Relaxed structures from a DFT study of Ga on P's site in InP (F-43m)

They can include metastable forms, forms that only their symmetry keeps from distorting, and reference structures, such as a clean host or a free molecule. Many lattices were held, and may come from another functional. Learned potentials proposed many of the starting structures, and made any amorphous part.

A supercell with the defect (1 Ga, 108 In and 107 P atoms, charge +4), relaxed in r2SCAN:
216
Lattice="0 0 17.7201 0 17.7203 0 -17.7203 0 0" pbc="T T T"
In -14.716 2.984 0
In -2.951 3.114 0.003
In -11.804 5.915 -0.002
In -14.75 8.847 -0.001
In -17.715 11.741 0.015
In -11.801 11.796 -0.001
In -5.938 11.763 0
In -14.694 14.761 0.015
In -6.068 17.718 0.002
Ga -2.682 17.446 0.274
P -4.416 1.462 1.401
P -16.209 13.255 1.438
P -16.209 1.504 1.536
P -10.341 1.482 1.483
P -13.271 4.442 1.496
P -7.395 4.442 1.451
P -1.456 4.484 1.498
P -16.222 7.384 1.488
P -10.33 7.377 1.482
P -4.436 7.387 1.483
P -13.266 10.313 1.472
P -7.396 10.318 1.496
P -1.47 10.294 1.484
P -10.337 13.268 1.488
P -4.458 13.256 1.536
P -13.247 16.237 1.484
P -7.438 16.223 1.497
In -8.899 0.006 2.976
In -17.711 3.018 2.963
In -11.803 2.96 2.972
In -5.974 3.021 2.989
In -14.747 5.917 2.971
In -8.864 5.911 2.971
In -2.959 5.946 2.976
In -17.698 8.838 2.976
In -11.798 8.845 2.971
In -5.914 8.85 2.972
In -2.938 11.741 2.959
In -14.717 11.764 2.968
In -8.871 11.794 2.971
In -11.792 14.744 2.976
In -5.972 14.757 2.963
In -14.694 17.705 2.959
In -3.182 0.228 3.258
In -17.416 14.463 3.258
P -13.277 1.48 4.446
P -7.374 1.459 4.427
P -16.224 4.439 4.45
P -10.328 4.428 4.442
P -4.413 4.42 4.427
P -13.276 7.38 4.447
P -7.381 7.375 4.442
P -16.233 10.331 4.441
P -10.334 10.323 4.447
P -4.433 10.324 4.446
P -13.284 13.28 4.441
P -7.393 13.271 4.45
P -1.417 1.504 4.465
P -1.466 7.384 4.452
P -1.515 13.256 4.465
P -10.337 16.233 4.452
P -4.458 16.184 4.464
P -16.209 16.282 4.465
In -11.801 0.001 5.924
In -14.751 2.957 5.923
In -8.855 2.958 5.919
In -17.702 5.918 5.926
In -11.803 5.904 5.924
In -5.911 5.902 5.918
In -8.858 8.85 5.924
In -2.954 8.848 5.924
In -14.749 8.852 5.924
In -11.805 11.796 5.924
In -5.91 11.798 5.923
In -8.871 14.749 5.927
In -5.937 0 5.957
In -2.954 2.984 5.958
In -17.705 11.764 5.956
In -14.717 14.752 5.957
In -2.938 14.761 5.979
In -17.715 17.705 5.979
P -16.227 1.48 7.396
P -10.329 1.479 7.389
P -4.427 1.474 7.39
P -13.281 4.427 7.393
P -7.383 4.43 7.387
P -1.458 4.442 7.403
P -16.227 7.38 7.397
P -10.332 7.378 7.393
P -4.432 7.376 7.389
P -13.28 10.327 7.394
P -7.381 10.328 7.393
P -1.482 10.313 7.408
P -16.233 13.28 7.39
P -10.333 13.273 7.397
P -4.433 13.274 7.396
P -13.266 16.249 7.407
P -7.396 16.225 7.403
P -1.47 16.237 7.427
In -14.75 0.001 8.873
In -8.869 0.002 8.87
In -2.96 0.007 8.881
In -17.702 2.96 8.87
In -11.805 2.957 8.869
In -5.915 2.962 8.862
In -14.75 5.905 8.871
In -8.86 5.907 8.868
In -2.955 5.915 8.87
In -17.703 8.845 8.876
In -11.805 8.851 8.869
In -5.911 8.852 8.869
In -14.75 11.796 8.868
In -8.858 11.796 8.87
In -2.955 11.796 8.873
In -17.698 14.744 8.882
In -11.798 14.749 8.875
In -5.914 14.749 8.87
P -13.285 1.479 10.344
P -7.39 1.484 10.331
P -1.47 1.482 10.333
P -16.232 4.428 10.346
P -10.335 4.432 10.339
P -4.438 4.437 10.331
P -13.28 7.378 10.342
P -7.385 7.381 10.339
P -1.471 7.377 10.344
P -16.227 10.323 10.34
P -10.332 10.327 10.342
P -4.432 10.332 10.344
P -13.276 13.273 10.34
P -7.381 13.279 10.346
P -1.466 13.268 10.336
P -16.222 16.233 10.336
P -10.33 16.238 10.343
P -4.436 16.237 10.333
In -17.698 0.006 11.775
In -11.804 0.002 11.805
In -5.919 0.002 11.781
In -14.755 2.958 11.818
In -8.866 2.96 11.808
In -2.956 2.965 11.781
In -17.703 5.91 11.81
In -11.806 5.907 11.813
In -5.913 5.912 11.808
In -14.75 8.85 11.816
In -8.86 8.852 11.813
In -2.955 8.85 11.805
In -17.702 11.794 11.803
In -11.803 11.796 11.816
In -5.911 11.802 11.818
In -14.747 14.749 11.803
In -8.864 14.75 11.809
In -2.959 14.744 11.775
P -1.456 16.223 13.236
P -16.247 1.459 13.3
P -10.343 1.484 13.283
P -4.458 1.505 13.259
P -13.286 4.43 13.291
P -7.393 4.44 13.28
P -1.503 4.441 13.279
P -16.232 7.374 13.293
P -10.335 7.381 13.288
P -4.438 7.389 13.283
P -13.281 10.327 13.293
P -7.383 10.333 13.29
P -1.458 10.318 13.278
P -16.224 13.271 13.281
P -10.328 13.279 13.292
P -4.413 13.293 13.3
P -13.271 16.225 13.278
P -7.395 16.27 13.278
In -2.951 17.718 14.605
In -14.716 0 14.736
In -17.686 3.02 14.7
In -5.927 2.974 14.746
In -2.954 11.763 14.736
In -5.974 14.732 14.699
In -17.711 14.757 14.702
In -8.893 0.002 14.755
In -11.811 2.962 14.758
In -14.755 5.902 14.763
In -8.866 5.912 14.76
In -2.956 5.94 14.755
In -17.702 8.85 14.76
In -11.805 8.852 14.763
In -5.915 8.858 14.758
In -14.751 11.798 14.763
In -8.855 11.802 14.762
In -11.803 14.748 14.76
P -13.284 1.474 16.246
P -7.414 1.505 16.215
P -10.343 4.437 16.236
P -4.458 4.461 16.216
P -13.285 7.376 16.241
P -7.391 7.389 16.236
P -1.47 7.387 16.238
P -16.227 10.324 16.241
P -10.329 10.332 16.241
P -4.427 10.33 16.246
P -13.277 13.274 16.24
P -1.417 13.256 16.216
P -16.209 16.184 16.216
P -10.341 16.237 16.238
P -1.552 1.462 16.258
P -16.247 4.42 16.261
P -7.374 13.293 16.261
P -4.416 16.319 16.257
In -17.415 0.228 17.492
In -3.182 14.463 17.492
In -11.792 0.006 17.714
In -8.893 2.965 17.718
In -17.697 5.945 17.715
In -5.918 5.94 17.718
In -2.96 8.839 17.714
In -8.869 8.851 17.718
In -8.899 14.744 17.714
